Computed values

Al(N(CH3)2)F* -> Al(N(CH3)2)* + F* on D023-ZrAl3(110), Al terminated
functional: harmonic transition-state theory on rev-vdW-DF2
remark: this method missed its lab check on barriers
log10 of the forward rate constant in s⁻¹ at 200 °C: 5.1
log10 of the forward rate constant in s⁻¹ at 300 °C: 6.4
log10 of the forward rate constant in s⁻¹ at 400 °C: 7.4
300 °C reverse rate constant per site at unit coverages, log10(k/s⁻¹): 10.9

the reaction TiCl4* → TiCl3* + Cl* on Al-terminated γ-TiAl(110) precovered with 8.8 H per nm², 1.37 nm² cell
functional: harmonic transition-state theory on RPBE//rev-vdW-DF2
remark: may be too fast, as any rise to the separated fragments isn't counted
log10 of the forward rate constant in s⁻¹ at 200 °C: 8.9
log10 of the forward rate constant in s⁻¹ at 300 °C: 9.7
log10 of the forward rate constant in s⁻¹ at 400 °C: 10.2
log10 of the unblocked reaction probability per gas-surface encounter at 300 °C (no blocking by the layer): 0.0

the reaction CH3CH(CH3)OH* → CH3C(CH3)OH* + H* on Mo(110) precovered with 1.7 PhEt per nm², 1.75 nm² cell, PhEt: ethylbenzene
functional: harmonic transition-state theory on optB88-vdW//rev-vdW-DF2
remark: the same calculation in rev-vdW-DF2 missed its lab check on clean surfaces' barriers; the search may have missed a lower arrangement of the layer; may be too fast, as any rise to the separated fragments isn't counted
log10 of the forward rate constant in s⁻¹ at 200 °C: 3.2
log10 of the forward rate constant in s⁻¹ at 300 °C: 4.9
log10 of the forward rate constant in s⁻¹ at 400 °C: 6.1

reaction Ru(hfac)2(CO)2* + O* → Ru(hfac)(CO)2* + CF3C(O)2CHC(CF3)O* on Ru(0001) precovered with 5.0 O per nm², 1.59 nm² cell, hfac: hexafluoroacetylacetonate
functional: harmonic transition-state theory on rev-vdW-DF2
remark: this method missed its lab check on clean surfaces' barriers; only an estimate, as no saddle converged; may be too fast, as any rise to the separated fragments isn't counted
log10(k_f/s⁻¹) at 200 °C, per site at unit coverages: -10.8
log10(k_f/s⁻¹) at 300 °C, per site at unit coverages: -6.5
log10(k_f/s⁻¹) at 400 °C, per site at unit coverages: -3.5

reaction Rh(Me-amd)(CO)2* + O* → Rh(CO)2* + CH3NC(CH3)(O)NCH3* on Rh(111) precovered with 10.2 O per nm², 1.57 nm² cell, Me-amd: N,N'-dimethylacetamidinate
functional: harmonic transition-state theory on rev-vdW-DF2
remark: this method missed its lab check on clean surfaces' barriers; the barrier may be too high, as the path starts above the reactants' lowest state; DFT didn't follow the whole path; may be too fast, as any rise to the separated fragments isn't counted
log10(k_f/s⁻¹) at 200 °C, per site at unit coverages: -35.5
log10(k_f/s⁻¹) at 300 °C, per site at unit coverages: -26.9
log10(k_f/s⁻¹) at 400 °C, per site at unit coverages: -21.0

reaction HCOOH* → HCO* + OH* on Ir(111) precovered with 1.9 hfac per nm², 1.61 nm² cell, hfac: hexafluoroacetylacetonate
functional: harmonic transition-state theory on optB88-vdW//rev-vdW-DF2
remark: the same calculation in rev-vdW-DF2 missed its lab check on clean surfaces' barriers
log10 of the forward rate constant in s⁻¹ at 200 °C: 6.3
log10 of the forward rate constant in s⁻¹ at 300 °C: 7.2
log10 of the forward rate constant in s⁻¹ at 400 °C: 7.9

reaction Ni(CH2CHCH2)(Cp)* → Ni(cyclo[CCHCHCHCH])(CH2CHCH2)* + H* on Al/Ni-terminated NiAl(110) precovered with 22.4 Ni per nm², A = 0.94 nm²
functional: harmonic transition-state theory on optB88-vdW//rev-vdW-DF2
remark: the same calculation in rev-vdW-DF2 missed its lab check on clean surfaces' barriers; the surface itself rearranges; the program warned about an electronic state; an adsorbate's ring lies on the surface, and has nearly left its metal; an adsorbed state may be short-lived; the barrier may be too high, as the path starts above the reactants' lowest state; only an estimate, as no saddle converged; may be too fast, as any rise to the separated fragments isn't counted
log10 of the forward rate constant in s⁻¹ at 200 °C: 2.0
log10 of the forward rate constant in s⁻¹ at 300 °C: 3.9
log10 of the forward rate constant in s⁻¹ at 400 °C: 5.3

adsorbed RuH2(PF3)4 splitting into adsorbed RuH2(PF3)3 and adsorbed PF3 on the Al-terminated (100) facet of RuAl, precovered with 1.9 CH3CH(CH2)CH3 nm⁻², A = 1.61 nm²
functional: harmonic transition-state theory on r²SCAN+rVV10//rev-vdW-DF2
remark: the same calculation in rev-vdW-DF2 missed its lab check on clean surfaces' barriers; an adsorbed state may be short-lived; may be too fast, as any rise to the separated fragments isn't counted; further bonds break past the saddle
log10 of the forward rate constant in s⁻¹ at 200 °C: 5.2
log10 of the forward rate constant in s⁻¹ at 300 °C: 6.6
log10 of the forward rate constant in s⁻¹ at 400 °C: 7.7